Simulation summary

gas-phase reaction SiH2I2 + HF → SiH2FI + HI
functional: PBE0-D3(BJ)
reaction enthalpy at 298 K: -39.7 kJ/mol
ΔS_rxn at 298 K and 1 bar: 8 J/(mol K)

elementary step CH3CH(CH2)NC(CH3)O* + O* → CH3CH(CH)NC(CH3)O* + OH* on Co(0001)
functional: harmonic transition-state theory on RPBE//rev-vdW-DF2
log10 k_fwd (s⁻¹ per site, unit coverages) at 200 °C: 3.4
log10 k_fwd (s⁻¹ per site, unit coverages) at 300 °C: 5.2
log10 k_fwd (s⁻¹ per site, unit coverages) at 400 °C: 6.4
log10 of the reverse reaction rate per site in s⁻¹ at unit coverages and 300 °C: 5.6

hexagonal ZnO (P63mc) with Nb substituting for 6.25% of the Zn atoms (2.6×10²¹ cm⁻³), periodic dopants in the neutral charge state, lattice vectors of the r2SCAN-relaxed undoped host
functional: r2SCAN
remark: not checked against measurements
(EF − E_CBM)_SOC − (EF − E_CBM)_noSOC for the rigid-band pristine host with the same number of electrons: 0.000 eV

amorphous multicomponent oxide with In, Ga and Zn cations in a mole ratio of 2:3:1, In atom (neighbours O at 2.10, 2.12, 2.19, 2.23, 2.26 and 2.38 Å; nearest metal Ga at 2.98 Å; 4.91 Å from the defect) at an O vacancy (charge +1; the missing O was bonded to 2 Ga and 1 Zn; nearest metals Ga at 1.8 Å, Zn at 2.0 Å, In at 2.5 Å, Ga at 3.0 Å and Zn at 3.2 Å)
functional: LAK on r2SCAN geometries
remark: not checked against measurements; a learned potential made the glass; it may ionize in a larger cell; the isotropic part lacks core polarization; this form is never the stable one in HSE06
Fermi contact term for ¹¹⁵In: 181 MHz
¹¹⁵In A-tensor principal value (smallest by absolute value): 178 MHz
¹¹⁵In hyperfine interaction along the principal axis of second-strongest coupling: 178 MHz
largest-magnitude principal value of the ¹¹⁵In hyperfine tensor: 186 MHz

BaPtAs2 in Cmcm, r2SCAN structure, axes c < a < b
functional: HSE06 + Boltzmann transport with a constant mean free path
remark: not checked against measurements
orbital contribution to the transverse MR ratio (3-axis avg., B·λ = 100 T·nm): 2.5 %
orbital contribution to the transverse MR ratio (3-axis avg., B·λ = 1000 T·nm): 62 %
orbital Δρ∥/ρ0 averaged over three axes at Bℓ = 100 T·nm: 1.4 %
orbital Δρ∥/ρ0 averaged over three axes at Bℓ = 1000 T·nm: 26 %

Sr2Pd2Al in Fdd2, r2SCAN structure, axes c < a < b
functional: r2SCAN + Boltzmann transport with a constant mean free path
remark: not checked against measurements
orbital contribution to the transverse MR ratio (3-axis avg., B·λ = 100 T·nm): 3.1 %
orbital contribution to the transverse MR ratio (3-axis avg., B·λ = 1000 T·nm): 75 %
orbital Δρ∥/ρ0 averaged over three axes at Bℓ = 100 T·nm: 1.1 %
orbital Δρ∥/ρ0 averaged over three axes at Bℓ = 1000 T·nm: 17 %

O vacancy near the interface of m-HfO2(001) on a-SiO2, 3.4 Å from interface 1 on the m-HfO2 side, 3-fold Hf-coordinated site
functional: TASK
remark: one site in one model; the same calculation in HSE06 missed its lab check
effective Hubbard correlation energy U of the defect at charge -1: -0.62 eV

AlH2I adsorbed on RhAl(110) exposing both Al and Rh atoms
functional: detailed balance with unit sticking on RPBE//rev-vdW-DF2
remark: the same calculation in rev-vdW-DF2 missed its lab check on binding energies; a bond is so stretched that an adsorbate may be little more than its pieces; some starts fell apart, so it may be short-lived
log10 k_des (s⁻¹) at 200 °C: -10.9
log10 k_des (s⁻¹) at 300 °C: -6.2
log10 k_des (s⁻¹) at 400 °C: -3.0